Simulation summary

Crystal & Symmetry & Case & Theory & Remark & Result \\
\hline
TiNbV & P4/nmm & (110) surface, 6.7 Å film & DFT-HSE06 & - & WF 4.63 eV \\
Cr-Fe-Ir compound CrFe3Ir4 & I4/mmm, No. 139 & (100)-oriented surface, d_slab = 3.7 Å & DFT-PBEsol & doubtful & γ_surf 3.19 J/m^2 \\